RPBE gives Al$_3$Ga$_3$As$_2$Sb$_4$ (C222) (remark: doubtful: it includes the strain energy of another functional's geometry) a ΔH$_{mix}$ relative to Ga$_3$AsSb$_2$ (I$\bar{4}$m2) and Al$_3$AsSb$_2$ (I$\bar{4}$m2) of 3.482 meV/atom.